Crystal & Space group & System & Functional & Result \\
\hline
GeSi2C2Sn & P3m1 & - & r2SCAN & mean density of states in a window of roughly ±0.4 eV centred on E$_F$ 0.085 states/eV per atom \\
Fe$_2$CoNi$_2$ & I4mm & aluminum at the iron position (AlFe) (next to 8 Fe and 4 Ni), Al doping level: 25% & PBE & mean density of states in a window of roughly ±0.4 eV centred on E$_F$ 1.074 states/eV per atom; spin polarization near the Fermi level -51.69 %; total spin moment per cell 12.34 Bohr magnetons; maximum site-projected spin moment 2.374 Bohr magnetons \\